First-principles data

formula	symmetry	system	method	energy required to separate the solid into free neutral atoms [eV atom⁻¹]	experimental value
Sn2K2S5	C2/c	-	r²SCAN+rVV10	3.62	-
L12 Pt3Sc	-	-	r2SCAN	6.39	-
rock-salt AgBr	Fm-3m	-	r2SCAN	2.56	cohesive energy 2.55 eV per atom
ZnSe (zinc selenide)	-	-	r2SCAN	2.85	cohesive energy 2.58 eV per atom (heats of formation)
olivine-type Cd2GeO4	Pnma	-	r2SCAN	4.02	-
Ni2TiSn	Fm-3m	-	r²SCAN+rVV10	5.01	-
trigonal cesium bismuth bromide	-	-	r2SCAN	2.76	-
SrO2	I4/mmm	on the r2SCAN structure	diffusion Monte Carlo	4.45	-